Simulation summary

Na₃MoO₃F₃ (space group #146) was studied in DFT-r2SCAN, where its ΔHf equals -2.6 eV per atom. RbLiCdF₆ (space group #149) was studied in MS2 (remark: doubtful: it includes the strain energy of another functional's geometry), where its ΔHf equals -1.9 eV per atom. Within TM, Y₃Au₃Ag₃AlGa₂ (space group #44) (remark: doubtful: it includes the strain energy of another functional's geometry) is found to have a ΔHf of -0.5 eV per atom. Within DFT-HSE06, LiSr₂AgSb₂ (space group #187) (remark: doubtful: it includes the strain energy of another functional's geometry) is found to have a ΔHf of -1.0 eV per atom. CsY₂TlSe₄ (space group #187) was studied in DFT-PBEsol, where its ΔHf equals -1.6 eV per atom. Within LAK, NaRhTe2 (space group P-3m1) (remark: doubtful: it includes the strain energy of another functional's geometry) is found to have a ΔHf of -0.7 eV per atom. Within SevenNet-l3i5 (machine-learned potential), MgZn₂Sc₂O₆ (space group #160) is found to have a ΔHf of -2.5 eV per atom. Within PET-OMat-S (machine-learned potential), SnGe₂SiTe₈ (space group #81) (remark: doubtful: it relaxed to a cell whose proportions differ from the given one's by over 8%) is found to have a ΔHf of -0.1 eV per atom.